Calculated properties

Formula	Space group	Case	Method	Result
CrMn3S6	R-3	Pb substituting for Mn (site 2 of 2), 1 in 9	DFT (LDA)	D(E) averaged from about 0.4 eV below to about 0.4 eV above E$_{F}$ 0.683 states/eV per atom; spin polarisation in the vicinity of the Fermi level 1.04 %; net μ$_{spin}$ per cell 19.83 μ_B; highest spin moment of any atom 3.719 μ_B
Ti$_{5}$Ru$_{4}$Ga	P4/mmm	aluminum substitutional on gallium, 1 in 4	DFT-r2SCAN	D(E) averaged from about 0.4 eV below to about 0.4 eV above E$_{F}$ 0.534 states/eV per atom